First-principles data

BaPr2FeS5 [I4/mcm]
functional: r2SCAN
average volume of barium atoms by Bader partitioning: 26.2 Å^3
average volume of praseodymium atoms by Bader partitioning: 19.2 Å^3
average volume of iron atoms by Bader partitioning: 12.3 Å^3
average volume of sulfur atoms by Bader partitioning: 27.3 Å^3

Rh2Ga3 [I4/mmm]
functional: r2SCAN
average volume of rhodium atoms by Bader partitioning: 16.9 Å^3
average volume of gallium atoms by Bader partitioning: 12.1 Å^3

CoGeAsO6 [C2/c]
functional: r2SCAN+U
hole eff. mass (7° from c): 1.5 m_0
hole effective mass along the b axis: 5.6 m_0
valence-band hole effective mass at an angle of 7° to the reciprocal axis a*: 7.1 m_0

CoRuIr6 [P4/mmm]
functional: r2SCAN
cobalt 3d occupation number per atom: 7.6
barycentre of the filled part of the Co 3d band referenced to the Fermi energy: -2.78 eV
ruthenium 4d occupation number per atom: 7.2
barycentre of the filled part of the Ru 4d band referenced to the Fermi energy: -3.49 eV
iridium 5d occupation number per atom: 7.8
barycentre of the filled part of the Ir 5d band referenced to the Fermi energy: -3.79 eV